First-principles data

Formula & Symmetry & Method & Mean Co-site bond distance (CN = 5) [Å] \\
\hline
Sn$_{8}$PdCoLa$_{4}$ & Cm & r2SCAN & 2.532 \\